Relaxed structures from a DFT study of an As vacancy near the interface of Al2O3 on As-terminated In0.5Ga0.5As(001)

They can include metastable forms and reference structures, such as a clean host or a free molecule. Learned potentials proposed many of the starting structures, and made any amorphous part.

A periodic cell (Al58As55Ga24H4In24O81, charge +1), relaxed in HSE06:
246
Lattice="11.849 0 0 0 11.7451 0 -0.5169 -0.4714 31.2563" pbc="T T T"
As 0.936 0.818 0.25
As 7.944 2.11 0.24
As 4.149 4.778 0.222
As 8.113 7.78 0.288
As 10.658 4.888 0.409
H 5.249 5.813 0.402
As 0.662 6.555 0.48
As 3.467 9.386 0.654
As 9.584 9.736 0.655
In -0.024 2.842 1.603
In 5.797 8.782 1.575
Ga 2.659 11.523 1.596
Ga 8.52 0.055 1.745
In 5.723 3.006 1.665
Ga 2.619 5.801 1.896
Ga 9.016 5.984 1.877
In 11.688 8.657 1.87
As 4.109 1.376 3.006
As 10.091 1.441 3.108
As 7.383 4.466 3.113
As 4.172 7.261 3.211
As 7.271 10.22 3.232
As 1.385 4.272 3.349
As 1.39 10.18 3.291
As 10.149 7.345 3.526
In 5.672 -0.01 4.61
Ga 2.858 2.844 4.623
Ga 8.701 2.895 4.567
In 11.551 11.62 4.643
In 5.718 5.778 4.687
Ga 2.748 8.675 4.697
Ga 8.681 8.797 4.808
In 11.735 5.822 4.907
As 1.367 1.409 6.037
As 7.315 1.427 6.064
As 4.153 10.169 6.135
As 4.158 4.281 6.17
As 10.037 4.29 6.164
As 7.282 7.27 6.178
As 10.08 10.21 6.261
As 1.402 7.413 6.377
Ga 3.04 0.219 7.292
Ga 8.676 -0.022 7.56
In 11.637 2.814 7.62
In 5.788 2.857 7.623
Ga 2.743 5.747 7.609
Ga 8.704 5.813 7.611
In 5.758 8.759 7.685
In -0.076 9.061 8.013
As 4.194 1.338 9.109
As 10.102 1.283 9.071
As 1.408 4.264 9.07
As 7.378 4.298 9.099
As 4.164 7.171 9.06
As 10.096 7.264 9.08
As 7.403 10.19 9.086
In -0.112 11.213 10.161
Ga 2.726 2.756 10.536
Ga 8.745 2.768 10.522
In 11.59 5.675 10.513
In 5.714 5.67 10.596
Ga 8.705 8.656 10.591
In 5.793 11.564 10.572
Ga 3.023 8.257 10.886
As 1.308 1.153 11.78
As 7.359 1.373 12.011
As 4.111 4.172 12.048
As 10.083 4.165 12.036
As 7.291 7.179 12.017
As 4.208 10.038 12.008
As 10.123 10.145 11.983
As 1.31 7.049 12.091
Ga 2.742 -0.188 13.274
Ga 8.785 -0.06 13.447
Ga 8.651 5.654 13.404
In -0.17 2.629 13.483
Ga 2.675 5.549 13.541
In -0.222 8.646 13.524
In 5.791 2.794 13.563
In 5.772 8.58 13.638
As 4.116 1.201 14.76
As 1.423 10.207 14.807
As 4.003 7.059 14.93
As 9.959 7.096 14.858
As 7.426 10.242 14.874
As 10.13 1.287 15.128
As 1.335 4.109 15.094
As 7.309 4.373 15.055
In 5.618 -0.234 16.345
Ga 8.773 8.732 16.306
Ga 2.844 8.816 16.26
Ga 2.766 2.459 16.41
In 11.512 5.715 16.443
Ga 8.703 2.89 16.469
In 5.516 5.681 16.582
In -0.087 11.467 16.608
As 0.738 7.914 17.45
As 6.569 7.945 17.499
H 8.41 0.283 17.735
As 4.545 3.48 17.736
As 2.126 0.508 17.783
As 7.308 1.327 17.761
As 4.663 9.568 17.827
As 10.645 9.413 17.893
As 9.985 4.482 18.237
H 1.066 7.616 18.898
Al 3.011 3.943 19.442
O 9.617 -0.247 19.73
O 1.411 4.657 19.751
O 6.877 5.903 19.823
Al -0.159 3.738 19.864
Al 6.915 7.847 19.904
O -0.001 1.952 19.952
Al 8.63 5.712 19.97
Al 1.568 1.038 20.074
Al 7.463 1.738 20.199
O 6.942 9.623 20.174
O 4.543 0.34 20.312
O 8.774 7.487 20.392
Al 10.404 1.047 20.498
O 9.132 2.331 20.515
O 3.826 5.163 20.547
Al 8.345 10.668 20.506
O 2.754 2.476 20.619
O 6.09 2.782 20.708
Al 5.651 10.828 20.659
Al 4.496 1.948 20.769
Al 5.475 5.754 20.875
O 7.147 0.163 20.964
Al 2.136 5.838 21.041
O 5.453 7.52 21.085
O 1.128 -0.128 21.28
O 2.639 7.516 21.412
O 11.152 3.861 21.587
O 8.745 4.958 21.596
O 0.398 6.382 21.6
Al 9.838 8.245 21.661
O -0.311 8.88 21.85
O 9.135 9.874 21.872
Al 9.337 3.321 22.01
Al 4.143 8.321 22.017
O 4.744 10.038 22.029
O 10.499 0.744 22.276
O 6.242 5.127 22.397
Al 1.084 7.846 22.391
Al 0.64 10.395 22.369
O 4.407 2.654 22.497
Al 6.176 3.327 22.459
O 1.997 4.761 22.496
O 7.793 2.553 22.64
Al 0.196 4.981 22.629
Al 2.721 3.207 22.771
Al 7.925 5.89 22.916
O 9.263 7.168 22.982
O 1.925 9.395 23.032
Al 9.726 10.845 23.225
Al 11.417 1.846 23.328
O 1.243 2.431 23.31
Al 4.79 10.979 23.594
O 10.104 3.001 23.665
O 4.102 7.728 23.722
O 5.892 0.751 23.752
O 11.402 10.73 23.822
O 8.469 0.024 24.019
Al 7.474 1.485 24.014
O 3.54 0.517 24.126
O 1.237 7.292 24.091
O 7.081 7.037 24.243
O 6.116 3.159 24.311
O -0.399 5.168 24.317
Al 4.64 1.942 24.442
O 8.319 4.853 24.379
O 6.124 10.011 24.384
O 9.034 9.438 24.516
O 3.226 3.302 24.618
Al 8.795 7.716 24.62
Al 2.575 8.569 24.562
Al 5.386 7.187 24.792
Al 9.961 4.288 24.889
O 3.757 9.971 24.858
O -0.028 1.4 25.005
Al 7.705 10.453 24.965
Al 6.676 4.646 25.095
Al 1.523 2.39 25.213
O 5.103 5.481 25.263
Al 0.818 6.083 25.328
Al -0.133 -0.283 25.399
Al 3.018 -0.293 25.678
O 7.899 1.674 25.805
Al 3.596 4.617 25.812
O 2.476 5.906 25.949
O 9.573 6.992 25.957
Al 5.313 9.849 26.001
O 1.35 10.752 25.952
O 0.989 3.689 26.239
O 2.46 1.308 26.283
O 4.941 1.981 26.263
O 5.325 8.091 26.325
O 2.217 8.441 26.317
O 9.862 3.457 26.441
O 10.327 0.051 26.49
Al 9.524 1.672 26.601
O 7.104 10.258 26.601
O 6.816 4.112 26.746
Al 6.557 2.349 26.75
O 0.298 6.703 26.919
O 4.411 11.114 26.883
Al 10.59 7.555 27.24
O 11.146 9.255 27.274
Al 1.135 9.559 27.349
Al 3.499 2.043 27.534
O 3.511 3.861 27.454
Al 2.152 6.993 27.473
Al 1.107 3.661 27.977
Al 10.627 10.83 27.995
Al 5.209 7.623 28.059
Al 9.69 3.719 28.291
Al 6.754 4.85 28.348
O 3.833 6.534 28.255
Al 7.684 10.032 28.265
O 9.374 1.945 28.369
O 6.899 2.037 28.416
O 6.587 6.584 28.445
O 8.385 8.479 28.402
O 0.463 11.125 28.403
O 1.854 2.136 28.616
Al 4.751 11.23 28.645
O 11.35 4.113 28.675
O 1.686 5.287 28.709
O 1.786 8.454 28.661
O 9.047 11.128 28.718
O 8.461 4.917 28.763
O 10.331 6.766 28.828
O 4.709 9.164 28.791
O 4.452 1.346 28.899
Al 3.612 4.898 28.973
O 6.546 11.191 29.015
Al 8.432 6.869 29.1
Al 7.998 0.821 29.195
O 5.42 4.102 29.219
O 2.981 11.049 29.196
Al -0.088 5.745 29.323
Al 1.555 0.47 29.354
Al 3.066 9.287 29.587
Al 5.672 2.361 29.683
H 9.467 9.478 30.479

A periodic cell (Al58As55Ga24H4In24O81, net moment 1 μB), relaxed in HSE06:
246
Lattice="11.849 0 0 0 11.7451 0 -0.5169 -0.4714 31.2563" pbc="T T T"
As 0.932 0.817 0.247
As 7.933 2.106 0.24
As 4.14 4.77 0.219
As 8.105 7.781 0.284
As 10.657 4.887 0.405
H 5.248 5.797 0.4
As 0.658 6.56 0.492
As 3.454 9.378 0.65
As 9.576 9.735 0.664
In 11.814 2.838 1.611
In 5.779 8.777 1.595
Ga 2.64 11.508 1.614
In 5.703 2.986 1.685
Ga 8.5 0.047 1.766
Ga 2.614 5.794 1.907
Ga 9.005 5.978 1.87
In 11.684 8.665 1.889
As 4.091 1.357 3.019
As 10.078 1.435 3.105
As 7.37 4.46 3.109
As 4.165 7.254 3.22
As 1.384 10.176 3.319
As 7.237 10.225 3.25
As 1.386 4.256 3.353
As 10.135 7.338 3.521
Ga 8.685 2.883 4.57
In 5.61 -0.037 4.672
Ga 2.831 2.807 4.657
In 5.709 5.768 4.698
Ga 2.783 8.69 4.736
In 11.563 11.661 4.67
Ga 8.666 8.794 4.803
In 11.725 5.809 4.896
As 1.393 1.375 6.081
As 7.302 1.412 6.064
As 4.152 4.264 6.172
As 10.016 4.293 6.155
As 7.271 7.27 6.18
As 4.065 10.218 6.21
As 10.074 10.209 6.244
As 1.405 7.388 6.364
Ga 8.671 -0.034 7.564
In 5.755 2.812 7.636
In 11.637 2.806 7.573
Ga 2.737 5.726 7.617
Ga 8.683 5.799 7.614
In 5.721 8.78 7.646
Ga 2.631 -0.072 7.676
In -0.093 9.016 7.976
As 4.163 1.313 9.086
As 10.12 1.277 9.054
As 1.408 4.236 9.071
As 7.372 4.268 9.085
As 4.174 7.16 9.052
As 10.081 7.246 9.073
As 7.382 10.184 9.081
In 0.003 11.219 10.039
In 5.779 -0.145 10.548
Ga 2.773 2.74 10.533
Ga 8.76 2.758 10.51
In 11.602 5.669 10.494
In 5.734 5.665 10.582
Ga 8.723 8.678 10.577
Ga 3.043 8.25 10.878
As 1.326 1.155 11.774
As 10.185 10.181 11.92
As 7.378 1.364 12.008
As 10.094 4.163 12.03
As 7.309 7.185 12.004
As 4.225 10.038 12.001
As 4.124 4.186 12.053
As 1.32 7.047 12.082
Ga 2.752 -0.192 13.263
Ga 8.822 -0.072 13.414
Ga 8.664 5.658 13.39
In -0.155 2.623 13.466
In 5.806 2.794 13.544
Ga 2.685 5.555 13.538
In -0.216 8.662 13.489
In 5.785 8.578 13.621
As 4.131 1.201 14.752
As 9.977 7.102 14.843
As 1.436 10.202 14.804
As 4.016 7.063 14.934
As 7.452 10.237 14.854
As 7.322 4.374 15.047
As 10.145 1.284 15.119
As 1.347 4.106 15.09
In 5.643 -0.24 16.319
Ga 8.792 8.732 16.295
Ga 2.858 8.818 16.262
Ga 2.78 2.456 16.403
Ga 8.718 2.887 16.449
In 11.526 5.719 16.429
In 5.533 5.68 16.576
In -0.073 11.467 16.597
As 0.749 7.914 17.453
As 6.584 7.948 17.497
H 8.426 0.287 17.731
As 7.321 1.329 17.747
As 4.554 3.478 17.744
As 2.136 0.512 17.787
As 4.685 9.58 17.826
As 10.658 9.413 17.891
As 9.992 4.491 18.233
H 1.071 7.608 18.901
Al 3.013 3.947 19.439
O 9.621 -0.244 19.733
O 1.414 4.661 19.75
O 6.884 5.903 19.824
Al -0.159 3.745 19.86
Al 6.922 7.847 19.898
O 0.001 1.958 19.953
Al 8.639 5.713 19.968
Al 1.571 1.043 20.073
Al 7.469 1.739 20.18
O 6.948 9.621 20.178
O 4.541 0.349 20.315
O 8.779 7.488 20.393
Al 10.407 1.051 20.497
O 9.134 2.333 20.516
O 3.829 5.167 20.546
Al 8.346 10.671 20.503
O 2.753 2.487 20.634
Al 5.648 10.828 20.64
O 6.104 2.787 20.704
Al 4.504 1.961 20.755
O 7.145 0.166 20.949
Al 5.48 5.754 20.871
Al 2.139 5.842 21.038
O 5.457 7.52 21.082
O 1.126 -0.122 21.282
O 2.643 7.521 21.407
O 11.155 3.865 21.585
O 8.75 4.96 21.596
O 0.402 6.386 21.597
Al 9.84 8.249 21.659
O -0.309 8.884 21.848
O 9.138 9.879 21.872
Al 9.341 3.323 22.01
Al 4.149 8.323 22.012
O 4.746 10.041 22.021
O 10.501 0.749 22.276
O 6.247 5.129 22.395
Al 1.088 7.852 22.386
Al 0.64 10.4 22.369
O 4.417 2.66 22.49
Al 6.184 3.328 22.455
O 2.002 4.765 22.493
O 7.8 2.557 22.646
Al 0.201 4.984 22.626
Al 2.724 3.205 22.749
Al 7.928 5.892 22.915
O 9.265 7.173 22.981
O 1.927 9.4 23.028
Al 9.727 10.851 23.225
Al 11.422 1.85 23.326
O 1.246 2.437 23.302
Al 4.793 10.983 23.587
O 10.111 3.006 23.666
O 4.106 7.731 23.717
O 5.895 0.754 23.751
O 11.402 10.732 23.822
O 8.47 0.03 24.019
Al 7.475 1.491 24.018
O 3.543 0.522 24.12
O 1.242 7.298 24.083
O 7.082 7.041 24.239
O 6.119 3.161 24.308
O -0.397 5.173 24.312
Al 4.642 1.947 24.439
O 8.322 4.857 24.379
O 6.126 10.015 24.378
O 9.035 9.442 24.513
O 3.228 3.304 24.61
Al 8.796 7.72 24.619
Al 2.578 8.573 24.559
Al 5.386 7.187 24.79
Al 9.966 4.291 24.892
O 3.761 9.976 24.851
O -0.017 1.4 24.998
Al 7.706 10.457 24.962
Al 6.678 4.646 25.096
Al 1.531 2.395 25.205
O 5.105 5.482 25.259
Al 0.82 6.092 25.321
Al -0.13 -0.279 25.399
Al 3.022 -0.289 25.673
O 7.897 1.676 25.808
Al 3.595 4.618 25.809
O 2.476 5.908 25.941
O 1.355 10.753 25.944
O 9.574 6.996 25.953
Al 5.315 9.851 25.997
O 0.991 3.691 26.233
O 2.465 1.311 26.278
O 4.941 1.988 26.259
O 5.324 8.093 26.319
O 2.222 8.443 26.313
O 9.862 3.459 26.443
O 10.331 0.059 26.489
Al 9.52 1.676 26.609
O 7.106 10.257 26.597
O 6.817 4.113 26.746
Al 6.555 2.351 26.757
O 0.298 6.716 26.902
O 4.414 11.118 26.877
Al 10.59 7.558 27.24
O 11.146 9.26 27.269
Al 1.137 9.562 27.345
Al 3.496 2.046 27.536
O 3.506 3.865 27.452
Al 2.146 6.991 27.473
Al 1.109 3.669 27.972
Al 10.63 10.834 27.995
Al 5.205 7.625 28.056
O 3.832 6.535 28.249
Al 9.691 3.721 28.301
Al 6.754 4.856 28.348
Al 7.687 10.031 28.263
O 9.374 1.948 28.373
O 6.898 2.036 28.419
O 6.586 6.59 28.437
O 8.394 8.478 28.391
O 0.467 11.129 28.392
O 1.854 2.14 28.61
Al 4.75 11.231 28.642
O 11.354 4.113 28.673
O 1.68 5.299 28.701
O 1.785 8.458 28.655
O 9.047 11.131 28.712
O 8.46 4.922 28.759
O 10.335 6.765 28.826
O 4.705 9.167 28.783
O 4.454 1.348 28.895
Al 3.613 4.902 28.977
O 6.545 11.187 29.01
Al 8.435 6.874 29.109
Al 7.994 0.82 29.206
O 5.42 4.105 29.213
O 2.981 11.051 29.189
Al -0.094 5.739 29.348
Al 1.554 0.472 29.358
Al 3.063 9.289 29.59
Al 5.671 2.364 29.693
H 9.463 9.489 30.491

A periodic cell (Al58As55Ga24H4In24O81, charge -1), relaxed in HSE06:
246
Lattice="11.849 0 0 0 11.7451 0 -0.5169 -0.4714 31.2563" pbc="T T T"
As 0.916 0.798 0.238
As 7.919 2.102 0.24
As 4.132 4.775 0.22
As 8.083 7.779 0.281
As 10.646 4.877 0.4
H 5.251 5.789 0.399
As 0.641 6.562 0.5
As 3.426 9.364 0.641
As 9.548 9.731 0.681
In 11.801 2.82 1.609
In 5.744 8.775 1.613
Ga 2.615 11.491 1.626
In 5.68 2.97 1.703
Ga 8.47 0.039 1.794
Ga 2.604 5.804 1.915
Ga 8.987 5.968 1.862
In 11.662 8.664 1.909
As 4.073 1.333 3.028
As 10.071 1.416 3.111
As 7.354 4.451 3.107
As 4.143 7.263 3.245
As 1.381 4.241 3.331
As 1.367 10.169 3.34
As 7.186 10.228 3.271
As 10.107 7.324 3.52
Ga 8.667 2.862 4.569
In 5.539 -0.068 4.741
Ga 2.809 2.793 4.656
In 5.695 5.765 4.705
In 11.559 11.66 4.713
Ga 2.766 8.702 4.792
Ga 8.639 8.795 4.804
In 11.712 5.782 4.876
As 1.404 1.381 6.097
As 7.297 1.383 6.064
As 9.987 4.289 6.139
As 4.153 4.24 6.167
As 7.241 7.275 6.188
As 10.07 10.164 6.251
As 3.95 10.266 6.326
As 1.38 7.336 6.357
Ga 8.687 -0.056 7.567
In 5.773 2.805 7.637
In 11.619 2.811 7.554
Ga 2.732 5.698 7.613
Ga 8.642 5.77 7.612
In 5.684 8.802 7.648
Ga 2.473 -0.009 7.911
In 11.704 8.889 8.014
As 10.172 1.23 9.049
As 4.202 1.355 9.106
As 1.413 4.211 9.077
As 7.383 4.233 9.097
As 4.177 7.137 9.05
As 10.022 7.171 9.089
As 7.385 10.171 9.081
In 0.332 11.243 9.734
In 5.793 -0.138 10.546
Ga 8.801 2.716 10.509
In 11.608 5.646 10.495
Ga 2.804 2.747 10.571
In 5.763 5.667 10.583
Ga 8.773 8.71 10.59
Ga 3.041 8.232 10.874
As 1.338 1.158 11.778
As 10.311 10.264 11.799
As 7.406 1.344 12.019
As 10.108 4.144 12.043
As 7.335 7.201 12.001
As 4.226 10.034 11.992
As 4.149 4.21 12.075
As 1.318 7.038 12.09
Ga 2.762 -0.181 13.262
Ga 8.889 -0.115 13.365
Ga 8.68 5.663 13.383
In 11.624 8.703 13.439
In -0.124 2.614 13.474
In 5.83 2.79 13.536
Ga 2.695 5.565 13.551
In 5.794 8.578 13.61
As 4.154 1.201 14.757
As 10.003 7.114 14.827
As 1.45 10.197 14.802
As 7.483 10.233 14.834
As 7.339 4.377 15.046
As 4.027 7.073 14.951
As 10.159 1.273 15.114
As 1.365 4.106 15.107
In 5.679 -0.246 16.299
Ga 8.812 8.732 16.283
Ga 2.869 8.827 16.275
Ga 2.798 2.45 16.408
Ga 8.738 2.882 16.428
In 11.542 5.73 16.423
In 5.552 5.68 16.576
In -0.058 11.467 16.588
As 0.759 7.923 17.465
As 6.601 7.952 17.5
H 8.447 0.295 17.734
As 7.341 1.334 17.738
As 2.145 0.513 17.799
As 4.565 3.474 17.764
As 4.711 9.595 17.835
As 10.667 9.419 17.893
As 9.998 4.504 18.233
H 1.073 7.608 18.915
Al 3.01 3.952 19.438
O 9.62 -0.242 19.742
O 1.414 4.666 19.753
O 6.889 5.902 19.829
Al -0.163 3.752 19.858
Al 6.926 7.847 19.897
O 0 1.964 19.958
Al 8.646 5.714 19.968
Al 1.57 1.047 20.077
Al 7.472 1.741 20.164
O 6.951 9.617 20.188
O 4.53 0.36 20.323
O 8.782 7.489 20.398
Al 10.407 1.055 20.5
O 9.134 2.335 20.521
O 3.829 5.172 20.55
Al 8.341 10.675 20.506
Al 5.634 10.826 20.612
Al 4.51 1.978 20.738
O 2.746 2.5 20.658
O 6.116 2.793 20.703
O 7.135 0.169 20.932
Al 5.482 5.754 20.871
Al 2.138 5.846 21.038
O 5.458 7.519 21.083
O 1.121 -0.114 21.289
O 2.641 7.526 21.405
O 11.155 3.866 21.588
O 8.752 4.963 21.601
O 0.4 6.389 21.599
Al 9.837 8.255 21.66
O -0.311 8.888 21.849
O 9.135 9.885 21.877
Al 9.341 3.325 22.013
Al 4.151 8.325 22.007
O 4.742 10.043 22.011
O 10.499 0.752 22.281
O 6.248 5.13 22.398
Al 1.087 7.857 22.382
Al 0.635 10.404 22.372
O 4.425 2.666 22.485
Al 6.188 3.328 22.454
O 2.002 4.769 22.493
Al 0.202 4.985 22.626
O 7.804 2.56 22.655
Al 2.722 3.199 22.718
Al 7.928 5.895 22.916
O 9.264 7.177 22.984
O 1.924 9.406 23.027
Al 9.725 10.86 23.225
Al 11.423 1.856 23.324
O 1.245 2.443 23.294
Al 4.792 10.988 23.576
O 10.112 3.01 23.67
O 4.104 7.734 23.714
O 5.893 0.756 23.754
O 11.398 10.732 23.825
O 8.466 0.034 24.021
Al 7.47 1.496 24.024
O 3.54 0.525 24.113
O 1.242 7.302 24.078
O 7.08 7.046 24.238
O 6.12 3.162 24.309
O -0.399 5.178 24.311
Al 4.638 1.952 24.434
O 8.32 4.861 24.383
O 6.123 10.016 24.371
O 9.032 9.446 24.515
O 3.227 3.304 24.602
Al 8.793 7.724 24.62
Al 2.577 8.577 24.555
Al 5.383 7.188 24.787
O 3.759 9.98 24.844
Al 9.965 4.295 24.896
O -0.009 1.401 24.991
Al 7.701 10.459 24.959
Al 6.676 4.646 25.097
Al 1.536 2.399 25.196
O 5.102 5.482 25.256
Al 0.818 6.099 25.315
Al -0.13 -0.274 25.4
Al 3.021 -0.285 25.668
O 7.891 1.678 25.814
Al 3.589 4.617 25.805
O 2.472 5.909 25.936
O 1.355 10.754 25.938
O 9.57 6.996 25.952
Al 5.311 9.853 25.991
O 0.989 3.69 26.227
O 2.464 1.314 26.273
O 4.936 1.992 26.257
O 5.319 8.096 26.315
O 2.222 8.445 26.308
O 9.858 3.462 26.448
O 10.33 0.069 26.488
Al 9.512 1.681 26.617
O 7.101 10.256 26.592
O 6.812 4.114 26.747
Al 6.548 2.352 26.762
O 0.293 6.725 26.89
O 4.412 11.12 26.871
Al 10.585 7.56 27.241
O 11.141 9.264 27.264
Al 1.135 9.564 27.34
O 3.499 3.868 27.45
Al 3.491 2.049 27.537
Al 2.138 6.991 27.472
Al 1.106 3.673 27.967
Al 10.626 10.838 27.993
Al 5.196 7.627 28.053
O 3.825 6.536 28.244
Al 9.686 3.724 28.313
Al 6.748 4.86 28.349
Al 7.684 10.03 28.258
O 6.892 2.033 28.422
O 9.369 1.951 28.379
O 6.578 6.594 28.431
O 8.394 8.478 28.382
O 0.465 11.134 28.381
O 1.848 2.141 28.606
O 1.778 8.46 28.648
Al 4.744 11.231 28.639
O 11.351 4.114 28.67
O 1.672 5.306 28.695
O 9.041 11.133 28.704
O 8.454 4.926 28.758
O 10.333 6.765 28.824
O 4.695 9.168 28.778
O 4.45 1.349 28.892
Al 3.607 4.904 28.981
O 6.538 11.181 29.005
Al 8.431 6.879 29.116
Al 7.986 0.819 29.216
O 5.415 4.105 29.209
O 2.975 11.053 29.182
Al 1.548 0.473 29.36
Al -0.104 5.736 29.363
Al 3.053 9.291 29.59
Al 5.666 2.365 29.701
H 9.433 9.508 30.509

A periodic cell (Al58As55Ga24H4In24O81, charge -1), relaxed in HSE06:
246
Lattice="11.849 0 0 0 11.7451 0 -0.5169 -0.4714 31.2563" pbc="T T T"
As 7.95 2.113 0.227
As 4.151 4.747 0.199
As 0.957 0.827 0.261
As 8.156 7.793 0.282
As 10.706 4.917 0.403
H 5.252 5.785 0.363
As 0.704 6.596 0.493
As 9.644 9.74 0.638
As 3.514 9.398 0.661
In 0.008 2.867 1.62
In 5.84 8.787 1.618
Ga 2.673 11.517 1.629
Ga 8.566 0.054 1.748
In 5.74 2.995 1.693
Ga 2.65 5.797 1.899
Ga 9.05 5.994 1.88
In 11.728 8.685 1.919
As 4.134 1.371 3.015
As 10.106 1.467 3.09
As 7.415 4.471 3.109
As 4.227 7.229 3.19
As 7.356 10.218 3.241
As 1.433 10.185 3.341
As 1.419 4.29 3.36
As 10.189 7.339 3.538
In 5.719 -0.024 4.612
Ga 8.724 2.903 4.595
In 11.589 -0.041 4.658
Ga 2.859 2.828 4.653
In 5.762 5.773 4.717
Ga 2.864 8.659 4.715
Ga 8.773 8.802 4.874
In -0.078 5.831 4.952
As 1.45 1.383 6.048
As 7.341 1.422 6.079
As 4.207 10.202 6.084
As 4.193 4.264 6.177
As 10.053 4.296 6.192
As 7.337 7.257 6.198
As 10.2 10.236 6.31
As 1.464 7.431 6.386
Ga 2.491 11.357 7.493
Ga 8.713 -0.039 7.573
In 11.685 2.771 7.572
Ga 2.764 5.731 7.607
In 5.759 8.776 7.622
In 5.696 2.723 7.667
Ga 8.748 5.826 7.689
In 0.417 9.487 8.001
As 10.222 7.407 8.939
As 4.013 1.161 8.986
As 10.119 1.296 9.089
As 1.407 4.254 9.07
As 7.332 4.255 9.069
As 4.168 7.191 9.056
As 7.386 10.195 9.085
In 11.64 11.195 10.315
In 11.544 5.724 10.421
In 5.721 -0.138 10.5
Ga 2.746 2.684 10.472
Ga 8.723 2.779 10.509
Ga 8.74 8.627 10.511
In 5.702 5.656 10.575
Ga 2.981 8.27 10.866
As 1.293 1.165 11.813
As 7.332 1.357 11.993
As 4.083 4.153 12.022
As 10.082 4.19 12.01
As 7.292 7.176 11.981
As 4.194 10.041 11.997
As 1.284 7.025 12.076
As 10.022 10.111 12.069
Ga 2.728 -0.194 13.275
Ga 8.637 5.656 13.376
Ga 8.718 -0.064 13.471
In -0.188 2.649 13.467
In 5.769 2.789 13.526
Ga 2.653 5.535 13.518
In 11.617 8.627 13.517
In 5.757 8.568 13.592
As 4.103 1.2 14.769
As 1.413 10.192 14.817
As 3.991 7.047 14.924
As 9.937 7.083 14.865
As 7.374 10.226 14.899
As 7.292 4.365 15.04
As 10.111 1.292 15.12
As 1.321 4.106 15.108
Ga 8.755 8.726 16.302
Ga 2.83 8.793 16.267
Ga 2.747 2.451 16.411
Ga 8.682 2.879 16.443
In 11.495 5.709 16.439
In 5.576 11.491 16.356
In 5.508 5.668 16.568
In -0.107 11.463 16.595
As 0.712 7.908 17.465
As 6.546 7.934 17.511
H 8.393 0.275 17.726
As 2.102 0.51 17.797
As 7.29 1.319 17.751
As 4.532 3.463 17.758
As 10.624 9.411 17.897
As 4.641 9.551 17.862
As 9.969 4.481 18.247
H 1.032 7.605 18.915
Al 2.994 3.947 19.443
O 9.604 -0.241 19.74
O 1.398 4.662 19.757
O 6.874 5.897 19.834
Al -0.177 3.745 19.864
Al 6.907 7.843 19.903
O -0.011 1.958 19.969
Al 8.629 5.709 19.972
Al 1.557 1.042 20.083
Al 7.462 1.733 20.175
O 6.936 9.617 20.184
O 4.527 0.355 20.316
O 8.767 7.485 20.4
Al 10.395 1.049 20.504
O 9.124 2.329 20.526
Al 8.331 10.669 20.508
O 3.817 5.167 20.552
Al 5.629 10.826 20.631
Al 4.5 1.973 20.738
O 2.737 2.492 20.657
O 6.106 2.789 20.704
Al 5.469 5.75 20.878
O 7.129 0.163 20.951
Al 2.128 5.843 21.042
O 5.448 7.515 21.093
O 1.119 -0.121 21.295
O 2.632 7.521 21.411
O 11.143 3.866 21.591
O 8.741 4.958 21.603
O 0.392 6.386 21.604
Al 9.831 8.249 21.659
O -0.317 8.884 21.855
O 9.129 9.878 21.876
Al 9.332 3.322 22.016
Al 4.139 8.323 22.014
O 4.734 10.041 22.021
O 10.493 0.743 22.284
O 6.238 5.126 22.402
Al 1.08 7.851 22.392
Al 0.633 10.398 22.378
O 4.417 2.658 22.484
Al 6.179 3.323 22.456
O 1.993 4.762 22.494
Al 0.194 4.981 22.63
O 7.795 2.555 22.655
Al 2.716 3.194 22.725
Al 7.92 5.893 22.917
O 9.261 7.171 22.983
O 1.92 9.399 23.035
Al 9.722 10.85 23.228
Al 11.416 1.847 23.329
O 1.239 2.435 23.297
Al 4.787 10.982 23.587
O 10.105 3.002 23.671
O 4.099 7.729 23.719
O 5.889 0.751 23.758
O 11.396 10.729 23.83
O 8.462 0.026 24.021
Al 7.468 1.488 24.023
O 3.536 0.519 24.117
O 1.238 7.295 24.086
O 7.079 7.042 24.238
O 6.113 3.158 24.309
O -0.403 5.172 24.314
Al 4.634 1.947 24.438
O 8.317 4.857 24.381
O 6.12 10.009 24.376
O 9.03 9.44 24.515
O 3.224 3.301 24.601
Al 8.794 7.717 24.621
Al 2.573 8.57 24.566
Al 5.382 7.184 24.788
Al 9.961 4.291 24.895
O 3.756 9.974 24.852
O -0.015 1.398 24.999
Al 7.699 10.452 24.962
Al 6.673 4.641 25.095
Al 1.532 2.396 25.199
O 5.102 5.478 25.256
Al 0.819 6.085 25.322
Al -0.13 -0.28 25.405
Al 3.02 -0.289 25.675
O 7.893 1.676 25.809
Al 3.589 4.614 25.804
O 2.478 5.909 25.938
O 1.355 10.752 25.949
O 9.575 6.992 25.952
Al 5.311 9.848 25.999
O 0.992 3.696 26.224
O 2.464 1.313 26.274
O 4.936 1.991 26.258
O 5.323 8.089 26.316
O 2.223 8.443 26.32
O 9.861 3.458 26.444
O 10.329 0.059 26.49
Al 9.515 1.675 26.613
O 7.102 10.252 26.596
O 6.82 4.113 26.744
Al 6.55 2.351 26.759
O 0.297 6.72 26.894
O 4.416 11.122 26.872
Al 10.59 7.557 27.241
O 11.148 9.26 27.27
O 3.499 3.864 27.448
Al 1.141 9.563 27.356
Al 3.493 2.045 27.538
Al 2.141 6.986 27.481
Al 1.114 3.674 27.966
Al 10.628 10.833 27.998
Al 5.205 7.622 28.055
O 3.833 6.532 28.246
Al 9.694 3.719 28.306
Al 6.761 4.861 28.345
Al 7.688 10.026 28.262
O 9.375 1.947 28.374
O 6.896 2.026 28.415
O 6.589 6.593 28.437
O 8.405 8.475 28.374
O 0.464 11.132 28.397
O 1.852 2.14 28.603
Al 4.75 11.231 28.64
O 11.358 4.109 28.667
O 1.678 5.305 28.693
O 1.788 8.457 28.663
O 9.044 11.13 28.707
O 8.465 4.92 28.758
O 10.341 6.762 28.825
O 4.706 9.167 28.771
O 4.455 1.348 28.894
Al 3.617 4.898 28.977
O 6.543 11.179 29.008
Al 8.447 6.879 29.118
Al 7.991 0.817 29.21
O 5.426 4.103 29.197
O 2.978 11.049 29.176
Al 1.555 0.474 29.365
Al -0.101 5.73 29.37
Al 3.07 9.29 29.596
Al 5.673 2.365 29.697
H 9.573 9.44 30.466
